At the ωB97M-V/C-PCM//B3LYP-D4 level, the cleavage by aqueous HF2⁻ of the Si–N bond in the hydrogen-rich nitride or polysilazane cluster model SiH3-NHSiH3 (associative attack at 1 molar etchant, with 3 more water molecules included explicitly) (remark: this method missed its lab check; the change with temperature is unreliable; ωB97M-V's Si-N barriers are far below those from measured etch rates) shows a lg(k/s⁻¹) per bond from Eyring theory at 80 °C and c(etchant) = 1 mol/L of 3.6.
According to r2SCAN-D4/SMD//B3LYP-D4, H2F3⁻-mediated Ge–Si bond scission in the SiGe model cluster Ge(SiH3)(OH)2-SiH3 in water (3 more waters included explicitly, 1 mol dm⁻³ etchant, proceeds directly with no adduct) (remark: this method missed its lab check; the change with temperature is unreliable; ωB97M-V's barriers for Ge and SiGe are far above those from measured etch rates) has a lg(k/s⁻¹) per bond from Eyring theory at 80 °C and c(etchant) = 1 mol/L of -7.6.
At the ωB97M-V/C-PCM//B3LYP-D4 level, the aqueous cleavage of the Ge-Si bond of Ge(OSiH3)3-SiH3 (a cluster model of SiGe under its native oxide) by water (+3 explicit H2O, pure H2O, direct, no adduct) (remark: this method missed its lab check; the change with temperature is unreliable; ωB97M-V's barriers for Ge and SiGe are far above those from measured etch rates) shows a log10 of the per-bond transition state theory rate in s⁻¹ at 80 °C in pure H2O of -17.0 and a log10 of the per-bond transition state theory rate in s⁻¹ at 160 °C in pure H2O of -13.1.
According to r2SCAN-D4/SMD//B3LYP-D4, the aqueous cleavage of the Si-O bond of Si(OSiH3)2(CH3)-OSiH3 (a cluster model of a low-k organosilicate) by NH2OH (by its O) (associative attack at 1 molar etchant, with 3 more water molecules included explicitly) (remark: this method missed its lab check; the change with temperature is unreliable) has a lg(k/s⁻¹) per bond from Eyring theory at 80 °C and c(etchant) = 1 mol/L of -1.8.
According to r2SCAN-D4/SMD//B3LYP-D4, the aqueous cleavage of the Si-O bond of Si(CH2Cl)(OH)2-OSiH3 (a cluster model of a low-k film or a silane's monolayer) by OH⁻ (associative attack at 1 molar etchant, with 3 more water molecules included explicitly) (remark: this method missed its lab check; the change with temperature is unreliable) has a lg(k/s⁻¹) per bond from Eyring theory at 80 °C and c(etchant) = 1 mol/L of 4.6.
According to DLPNO-CCSD(T)/CBS//B3LYP-D4 plus ωB97M-V/SMD solvation, the aqueous cleavage of the Si-C bond of Si(OH)3-CH2SiH3 (a cluster model of SiC or SiCO) by acid hydrolysis with H3O⁺ (1 further explicit water, etchant at 1 mol/L, dissociative path) (remark: this method missed its lab check; the change with temperature is unreliable; with so few waters the separated reactants lie too high, so the etchant seems too reactive) has a lg(k/s⁻¹) per bond from Eyring theory at 80 °C and c(etchant) = 1 mol/L of -11.6 and a lg(k/s⁻¹) per bond from Eyring theory at 160 °C and c(etchant) = 1 mol/L of -8.5.
According to PBE0-D3(BJ)/SMD//B3LYP-D4, the aqueous cleavage of the In-O bond of In(OH)2(H2O)-OGa(OH)2(H2O) (a cluster model of an oxide of In, Ga, Zn or Sn, such as IGZO or ITO) by HF2⁻ (3 added explicit waters, c(etchant) = 1 mol/L, via initial addition of the new group to the metal) (remark: this method missed its lab check; the change with temperature is unreliable; the metal has fewer neighbors than in many solids, so may react far more easily than its film; the metal may hold too few waters; ωB97M-V's barriers on metals are below measured ones; forms with a further bridge, which can be much lower, were left out) has a lg(k/s⁻¹) per bond from Eyring theory at 80 °C and c(etchant) = 1 mol/L of 7.3.
According to ωB97M-V/C-PCM//B3LYP-D4, the aqueous cleavage of the Si-Si bond of Si(SiH3)2(OH)-SiH3 (a cluster model of silicon) by F⁻ (3 further explicit waters, etchant at 1 mol/L, associative path) (remark: this method missed its lab check; the change with temperature is unreliable) has a lg(k/s⁻¹) per bond from Eyring theory at 80 °C and c(etchant) = 1 mol/L of 2.6.